DFT results

compound, method, result
Pt3Sn(111) on B-ended VB2(0001) (aluminium diboride structure), r2SCAN+rVV10, reversible work per unit area to separate the interface into two free surfaces 2.72 J m-2; interfacial work of adhesion (bounded above by 2γ of the metal) 2.72 J m-2; interfacial separation 2.05 angstrom
Au(111)–Mo-terminated SrMoO3(001) interface, r2SCAN+rVV10, reversible work per unit area to separate the interface into two free surfaces 1.56 J m-2; interfacial work of adhesion (bounded above by 2γ of the metal) 1.56 J m-2; contact angle θ 74 degrees; interfacial separation 2.67 angstrom